Calculated properties

trigonal Mg2MnI6 (P-31m, No. 162), 2D slab, layer number N = 1 | rVV10 | VBM depth below vacuum 5.9 eV
orthorhombic BaCaO2 (Pnma, No. 62), (010) surface plane, 7.3 Å thick | HSEsol | VBM depth below vacuum 3.6 eV
trirutile-type NiTa2O6, (100) surface plane, 4.7 Å thick | HSE06 | VBM depth below vacuum 8.6 eV
rhombohedral Li2HCl (R-3m, No. 166), (11-20) surface plane, 8.3 Å thick | r2SCAN+D3(BJ) | VBM depth below vacuum 5.5 eV
trigonal In2TeSe (P-3m1, No. 164), 2D slab, 2-layer slab | r2SCAN+D3(BJ) | VBM depth below vacuum 5.7 eV
monoclinic MgHg2SeTe2 (Cm, No. 8), (010) surface plane, 9.0 Å thick | HISS+SOC | VBM depth below vacuum 6.0 eV
tetragonal MgAg2GeO4 (I-4, No. 82), (100) surface plane, 10.0 Å thick | r2SCAN | VBM depth below vacuum 6.3 eV
MgHg2S3 (Cmc21), (100) surface, 12.3 Å film | HSE12 | VBM depth below vacuum 6.8 eV
MgZrN2 (I41/amd), (101) surface, 16.0 Å film | LDA | VBM depth below vacuum 4.5 eV
rhombohedral TeSe2 (R-3m, No. 166), 2D slab, layer number N = 1 | rev-vdW-DF2 | VBM depth below vacuum 5.7 eV
monoclinic Rb2Te5 (C2/m, No. 12), (110) surface plane, 6.7 Å thick | sX-LDA | VBM depth below vacuum 4.2 eV
LaVO4 (I41/a), (001) surface, 8.9 Å film | LDA | VBM depth below vacuum 7.1 eV
trigonal Ca2PbBr6 (P-31m, No. 162), (10-10) surface plane, 6.3 Å thick | LDA | VBM depth below vacuum 6.4 eV
rhombohedral La2SeF2Cl2 (R-3m, No. 166), 2D slab, layer number N = 1 | MS-PBEl | VBM depth below vacuum 6.8 eV
hexagonal CsNiI3 (P63/mmc, No. 194), (10-10) surface plane, 20.5 Å thick | MS-PBEl (remark: not the ground state) | VBM depth below vacuum 4.7 eV
tetragonal MgAc2O4 (I4/mmm, No. 139), (100) surface plane, 7.9 Å thick | HSE06 | VBM depth below vacuum 4.9 eV